Simulation summary

optB88-vdW predicts that PdBaS2 [Cmcm] (-2% biaxial strain in the (001) plane) (remark: doubtful) has a direction-averaged hole mass mh (harmonic mean) of 1.240 m0.